Q: What does DFT-HSE06 give for a V_O–F complex near the interface of SiO2 with Si(001), model 2 (z = 0.8 Å into Si, with z = 0 at interface 1) (remark: one site in one model; not checked against measurements)?
A: The E_bind (EF at Si VBM, relative to interstitial F at 7.2 Å depth in Si, positive = bound) is 1.42 eV, the binding energy EB (reference: F interstitial 7.2 Å into the Si, EF = (EC + EV)/2 in Si, positive means bound) is 1.42 eV and the binding energy with respect to the fluorine interstitial 7.2 Å deep in the silicon (positive when bound) for a Fermi level at the silicon conduction band edge is 1.46 eV.